## wurtzite-type ZnO, (0001) layer biaxially strained by -2%
LDA results
remark: not checked against measurements
piezoelectrically stiffened longitudinal sound velocity along the c axis: 6.99 km s⁻¹

## wurtzite AlN with Zn on 16.7% of the cation sites and Hf on 16.7% of the cation sites, (0001) film at +3% biaxial strain, one quasi-random Al32Zn8Hf8N48 cell
PBEsol results
remark: not checked against measurements
piezoelectrically stiffened longitudinal sound velocity along the c axis: 6.95 km s⁻¹

## wurtzite Al0.75Sc0.25N with substitutional Zn (4.17% of cations) and substitutional O (4.17% of anions), fully relaxed, single Al34Sc12Zn2N46O2 SQS
r2SCAN+rVV10 results
piezoelectrically stiffened longitudinal sound velocity along the c axis: 9.20 km s⁻¹

## wurtzite GaN with Sc on 16.7% of the cation sites, (0001) film at -3% biaxial strain, one quasi-random Ga40Sc8N48 cell
r2SCAN results
remark: not checked against measurements
piezoelectrically stiffened longitudinal sound velocity along the c axis: 8.10 km s⁻¹

## wurtzite AlN with Ca on 12.5% of the cation sites and Hf on 12.5% of the cation sites, stress-free, one quasi-random Al36Ca6Hf6N48 cell
PBEsol results
piezoelectrically stiffened longitudinal sound velocity along the c axis: 7.70 km s⁻¹

## Er-doped wurtzite AlN with Er on 25% of cation sites, fully relaxed, single Al36Er12N48 SQS
HSE06 results
piezoelectrically stiffened longitudinal sound velocity along the c axis: 7.48 km s⁻¹

## wurtzite Al0.75Sc0.25N with Hf on 6.25% of the cation sites and compensating vacancies on 2.08% of the cation sites, stress-free, one quasi-random Al32Sc12Hf3N48 cell
LDA results
piezoelectrically stiffened longitudinal sound velocity along the c axis: 8.09 km s⁻¹

## wurtzite AlN with Zn on 8.33% of the cation sites and Zr on 8.33% of the cation sites, (0001) film at +1% biaxial strain, one quasi-random Al40Zn4Zr4N48 cell
r2SCAN results
remark: not checked against measurements
piezoelectrically stiffened longitudinal sound velocity along the c axis: 9.43 km s⁻¹

## wurtzite-structure ZnO alloyed with Mg at 25% cation-site occupancy, Mg atoms filling entire columns along c, unstrained Zn36Mg12O48 supercell
HSE06 results
remark: not checked against measurements
piezoelectrically stiffened longitudinal sound velocity along the c axis: 6.75 km s⁻¹

## Sc-substituted wurtzite GaN (41.7% of all cation sites) with substitution limited to every second c-plane cation layer, unstrained Ga28Sc20N48 supercell
LDA results
remark: not checked against measurements
piezoelectrically stiffened longitudinal sound velocity along the c axis: 7.08 km s⁻¹

## wurtzite AlN with 16.7% Zn and 16.7% Zr on the cation sublattice, (0001) epitaxial film, +3% biaxial strain, alloy modeled by one Al32Zn8Zr8N48 SQS
PBEsol results
remark: not checked against measurements
piezoelectrically stiffened longitudinal sound velocity along the c axis: 7.75 km s⁻¹

## wurtzite AlN with B on 4.17% of the cation sites and Gd on 4.17% of the cation sites, stress-free, one quasi-random Al44B2Gd2N48 cell
HSE06 results
piezoelectrically stiffened longitudinal sound velocity along the c axis: 10.39 km s⁻¹